Simulation summary

| crystal | case | theory | result |
|---|---|---|---|
| TS3 structure on the Ta–O cleavage pathway of TaO(OH)2-OTaO(OH)2 (a molecular model of Ta2O5) reacting with H3PO4 in water | 3 further explicit waters, etchant at 1 mol/L, a path on which the metal first binds the new group; at this point: Ta-O breaks | B3LYP-D4/C-PCM | d(Ta–O) for the bond to the leaving group 2.999 Å; imag. freq. (abs. value) 72 cm^-1 |
| TS1 for Ta-O cleavage of TaO(OH)2-OTaO(OH)2 (Ta2O5 cluster model) by aqueous Cl⁻ | 3 further explicit waters, etchant at 1 mol/L, a path on which the metal first binds the new group; at this point: Ta-Cl forms | B3LYP-D4/C-PCM | d(Ta–O) for the bond to the leaving group 2.125 Å; imag. freq. (abs. value) 60 cm^-1; internuclear distance of the nascent Ta–Cl bond 3.444 Å; angle between the forming bond and the leaving-group bond 61 deg |